DFT results

H-transfer step from adsorbed MoH(CO) to the Mo(110) surface, MoH(CO)* → Mo(CO)* + H* / optB88-vdW//rev-vdW-DF2 (remark: this method puts whole depositions too far uphill) / ΔE of reaction with adsorbates at infinite separation 0.16 eV
dissociation of adsorbed N2 into 2 adsorbed N atoms on Ru(10-11) / optB88-vdW//rev-vdW-DF2 (remark: not checked against measurements) / ΔE of reaction with adsorbates at infinite separation -1.35 eV